First-principles data

* rutile SnO$_2$(210) surface in P4$_2$/mnm: r2SCAN+rVV10 surface energy γ 1.84 J m⁻²
* Sr$_3$Ag$_8$TiNb$_3$O$_{13}$(001) surface in P4/n: r2SCAN+rVV10 surface energy γ 0.60 J m⁻²
* Ti$_4$TaN$_3$ in R$\bar{3}$m: r2SCAN net magnetic moment μ 0.00 Bohr magnetons per atom
* WO2 in Fm-3m, temperature: 300: r2SCAN+U (remark: without scattering by spins) lattice thermal conductivity along the most conductive direction at 300 K (BTE, r2SCAN+U) 45.12 W/(m K), directionally averaged isotopically pure lattice thermal conductivity κ$_{lat}$ at 300 K from the Boltzmann transport equation with r²SCAN+U 45.88 W/(m K), a-axis lattice thermal conductivity κ$_{lat}$ at 300 K (r2SCAN+U, phonon BTE) 45.12 W/(m K), lattice contribution to the thermal conductivity along b at 300 K (Peierls–Boltzmann equation, r2SCAN with a Hubbard U correction) 45.12 W/(m K), c-axis lattice thermal conductivity at 300 K from the Boltzmann transport equation with r2SCAN+U 45.12 W/(m K)
* K$_2$SnNb$_3$O$_9$ in P3m1: PBEsol density ρ 5.32 g/cm3, DOS at E$_F$ 0.17 per eV per atom
* MgPtO$_3$ in C2/m: r2SCAN ΔH$_f$ -1.49 eV/atom
* LiPdBe4 in F-43m: r2SCAN net magnetic moment μ 0.00 Bohr magnetons per atom
* Li3Ag4AuSi4P8 in P2: r2SCAN ΔH$_f$ -0.30 eV/atom
* SnSe in Pnnm: HSE06 net magnetic moment μ 0.00 Bohr magnetons per atom
* Ag$_3$PTe$_4$ in Pmn2$_1$: r2SCAN+rVV10 with independent particles and HSE06's gap, at long wavelengths independent-particle birefringence Δn in the long-wavelength limit 0.117, static refractive index in the independent-particle approximation 3.38
* UWO$_6$ in R$\bar{3}$: r2SCAN+U mean atomic volume 14.9 Å³/atom
* Pb$_3$BiNiNb$_3$O$_{13}$ in Pc: HSE06 theoretical E$_g$ 1.97 eV